First-principles data

crystal; symmetry; functional; mean bond length between the Cu site and its 12 nearest neighbours [Å]
PtCu3; C2/m; r²SCAN; 2.611
Cu2AgAu; P2/m; r²SCAN; 2.751
PdCu; C2/m; r²SCAN; 2.655
CuAl; Pm; r²SCAN; 2.646